zincblende CdSe (space group F-43m, cubic) was studied in HSE06, where its p-type Fermi surface complexity factor calculated with the HSE06 hybrid functional equals 1.9, its mh* in the lightest direction (HSE06) equals 0.70 m_e, its largest principal hole effective mass (HSE06) equals 0.70 m_e, its smallest HSE06 direct gap between the top two valence bands near the band edge equals 0.00 eV, its assured Nv*K* for holes (HSE06) equals 1.9 and its assured valence-band density of states effective mass at the HSE06 level equals 1.06 m_e. anti-K2NiF4-type Ca4As2O was studied in HSE06, where its p-type Fermi surface complexity factor calculated with the HSE06 hybrid functional equals 1.3, its mh* in the lightest direction (HSE06) equals 0.60 m_e, its largest principal hole effective mass (HSE06) equals 0.66 m_e, its smallest HSE06 direct gap between the top two valence bands near the band edge equals 0.02 eV, its assured Nv*K* for holes (HSE06) equals 1.3 and its assured valence-band density of states effective mass at the HSE06 level equals 0.75 m_e.